First-principles data

Calculations on a neutral Si antisite on the vanadium site in tetragonal V2MoSi (space group P42/mmc) (32-atom cell) with r2SCAN (remark: doubtful: the average over energy may be far from the value at the Fermi level itself, and can even change the other way) yield a near-Fermi-level density of states (DOS, window half-width ≈ 0.4 eV) of 0.604 states/eV per atom.
Calculations on an Ag dopant on a Ru site in cubic Ta3Ru (space group Fm-3m) (1 in 8) with vdW-DF3-opt1 (remark: doubtful: it includes the strain energy of another functional's geometry) yield a ΔE_sub of 2.28 eV.
Calculations on orthorhombic Rb4I7Cl (space group Amm2) with HSE06 yield a theoretical band gap Eg of 2.82 eV.
With PBEsol, we obtain for the (110) surface plane of orthorhombic Hf3ZnO (space group Cmcm) (6.4 Å film) a surface energy γ of 2.10 J/m^2.
Calculations on a neutral interstitial N atom in tetragonal Sc3AgIn2 (space group P4/mmm) (24-atom cell) with r2SCAN yield a near-Fermi-level density of states (DOS, window half-width ≈ 0.4 eV) of 0.661 states/eV per atom.
Calculations on the (010) surface plane of monoclinic Hf3ZrC2N2 (space group C2/m) (4.9 Å film) with LDA (remark: doubtful: it includes the strain energy of another functional's geometry) yield a surface energy γ of 3.88 J/m^2.
Calculations on orthorhombic Sc4PTeS2 (space group Imma) with PBEsol yield a near-Fermi-level density of states (DOS, window half-width ≈ 0.4 eV) of 0.485 states/eV per atom.
With PET-OMat-S (machine-learned potential), we obtain for PtNi6 (space group R-3m) an elastic modulus C44 of 80.37 GPa, a polycrystalline Poisson's ratio ν (Hill average) of 0.305, a polycrystalline longitudinal sound velocity of 5.487 km/s, a shear sound speed (polycrystalline) of 2.907 km/s and a Debye temperature from elastic constants of 425.8 K.
Calculations on the (110) surface of KAg3Te2 (space group C2/m) (8.6 Å film) with PET-MAD-S 1.6+D3(BJ) (machine-learned potential) yield a surface energy γ of 0.47 J/m^2.
Calculations on orthorhombic Ta5Ti3C8 (space group C222) with r2SCAN yield an a of 6.241 Å, a lattice parameter b of 8.831 Å and a lattice parameter c of 6.248 Å.
Calculations on a Rh dopant on a Ta site (site 1 of 2) in triclinic BiTaO4 (bismuth tantalate) (space group P-1) (1 in 4) with r2SCAN yield a ΔE_sub of 9.17 eV.
With PBEsol, we obtain for a neutral Se antisite on the In site (next to 4 Se) in tetragonal CuIn5S4Se4 (space group P-42m) (28-atom cell, from the pure elements) a formation energy E_f of 2.51 eV.
Calculations on the (100) surface plane of tetragonal Zr4PtGa (space group I422) (10.0 Å film) with HSE06 (remark: doubtful: it includes the strain energy of another functional's geometry) yield a surface energy γ of 1.97 J/m^2.
Calculations on Nb4W5 (space group I4/mmm) with r²SCAN+D3(BJ)-ATM yield a near-Fermi-level density of states (DOS, window half-width ≈ 0.4 eV) of 0.612 states/eV per atom.
Calculations on the (110) surface of MnPdGa2 (space group P4/mmm) (7.9 Å film) with HSE06 yield a magnetic moment per atom of 0.91 Bohr magnetons per atom.
Calculations on the (010) surface of Mn2Rh3Ge (space group Cmmm) (12.8 Å film) with PBEsol yield an average nearest-neighbour interatomic distance of 2.526 Å, a vertical distance between the film's topmost and bottommost nuclei of 10.78 Å and a minimum atomic pair distance r_min of 2.449 Å.
Calculations on the (001) surface of Sr2TaN3 (space group C2/c) (12.5 Å film) with r2SCAN yield a conduction band minimum below the vacuum level of 1.91 eV.
With PBEsol, we obtain for a W dopant on a U site in tetragonal YUO4 (space group I41/amd) (1 in 4) an a of 5.253 Å, a lattice parameter c of 10.41 Å, a mean dopant–neighbour distance over the 8 closest atoms of 2.143 Å and an atomic volume change ΔΩ/Ω0 of -3.086 %.
With optB86b-vdW, we obtain for orthorhombic MgRuAs (space group Pnma) a near-Fermi-level density of states (DOS, window half-width ≈ 0.4 eV) of 0.450 states/eV per atom.
With r2SCAN, we obtain for a neutral vacancy on the Au sublattice (next to 1 Au, 4 In and 3 Sn) in trigonal Au4In3Sn2Sb (space group P3m1) (30-atom cell) a near-Fermi-level density of states (DOS, window half-width ≈ 0.4 eV) of 0.383 states/eV per atom.
Calculations on a Se dopant on a N site (next to 1 C) in orthorhombic CuC2N3 (copper(I) dicyanamide) (space group Cmcm) (1 in 24) with HSE06+D3(BJ) yield a theoretical widest gap in the density of states around EF of 1.825 eV, a theoretical highest occupied to lowest unoccupied eigenvalue gap of 1.825 eV, a net spin magnetization integrated over the cell of 1 μB and a highest spin magnetic moment among all atomic sites of 0.247 μB.
Calculations on the (001) surface plane of orthorhombic TiCu4 (space group Pnma) (19.2 Å film) with vdW-DF-cx yield a near-Fermi-level density of states (DOS, window half-width ≈ 0.2 eV) of 0.508 states/eV per atom.
Calculations on cubic Hf2MoPd (space group Fm-3m) with mTASK yield a near-Fermi-level density of states (DOS, window half-width ≈ 0.2 eV) of 0.335 states/eV per atom and a Fermi-surface average of vF of 4.859 10⁵ m/s.
With r2SCAN, we obtain for the (010) surface plane of monoclinic Sc4NS (space group C2/m) (10.0 Å film) a surface energy γ of 1.56 J/m^2.
Calculations on hexagonal Sc2TeSe (space group P-6m2) with r2SCAN yield a formation energy of -1.57 eV per atom.
With PET-OMat-S (machine-learned potential), we obtain for the (110) surface plane of orthorhombic Ga3As2Sb (space group Cmc21) (12.1 Å film) a surface energy γ of 0.41 J/m^2.
With r2SCAN, we obtain for rhombohedral Ba2IrCu (space group R3m) a near-Fermi-level density of states (DOS, window half-width ≈ 0.4 eV) of 0.648 states/eV per atom.
Calculations on the (010) surface plane of monoclinic LiTlZnSe2 (space group C2/m) (4.1 Å film) with HSE12+SOC (remark: doubtful: it includes the strain energy of another functional's geometry) yield a surface energy γ of 0.26 J/m^2.
Calculations on a Ge dopant on a Sn site (8-fold site) in monoclinic In5Ga2Sn4 (space group C2/m) (1 in 12) with PBEsol yield a near-Fermi-level density of states (DOS, window half-width ≈ 0.4 eV) of 0.453 states/eV per atom.
With r2SCAN, we obtain for an Au dopant on a Mg site (site 2 of 3) in rhombohedral Mg3MoO6 (space group R3) (8.33% Au) an a of 5.157 Å, a lattice parameter c of 13.93 Å, a mean dopant–neighbour distance over the 6 closest atoms of 2.231 Å and an atomic volume change ΔΩ/Ω0 of 2.175 %.
Calculations on a Nb dopant on a Ti site in hexagonal TiIr3 (space group P63/mmc) (1 in 6) with PBEsol yield a ΔE_sub of 0.17 eV.
Calculations on the (110) surface plane of cubic TiRuIrAl (space group F-43m) (6.4 Å film) with r2SCAN yield an average nearest-neighbour interatomic distance of 2.552 Å, a vertical distance between the film's topmost and bottommost nuclei of 4.550 Å and a minimum atomic pair distance r_min of 2.499 Å.